DFT results

Crystal; Symmetry; Method; Energy of formation [eV per atom]
NaCrWS4; P2/m; PBEsol; -0.81